Computed values

| Crystal | Space group | Method | Remark | Calculated gap between filled and empty bands at the mesh's k-points, which can be wider than the band gap (0 if under 0.1 eV) [eV] |
|---|---|---|---|---|
| SrCr2Ga2O7 | C2/c | PBE+U | - | 1.68 |
| MnCrGaO4 | Imma | r2SCAN | - | 0.00 |
| Mg2V3FeO8 | C2/m | r2SCAN | - | 0.00 |
| EuCuP2 | Pnma | PBE+U | - | 0.00 |
| Sr3Ru2CrO9 | Cmcm | PBE+U | - | 0.00 |
| GdZrBi4 | Pnnm | PBE+U | - | 0.00 |
| Nd2NiPtO6 | P21/c | r2SCAN | 4f levels left out | 1.66 |
| NaFe2F7 | Cmmm | r2SCAN | - | 2.88 |
| SrCr2P2O10 | Fddd | PBE+U | - | 0.00 |
| AgNiSnO4 | Imma | PBE+U | - | 0.00 |
| K2Co6O7 | Pnnm | PBE+U | - | 1.50 |
| Pr7Co4Pb13 | P4/m | PBE | 4f levels left out | 0.00 |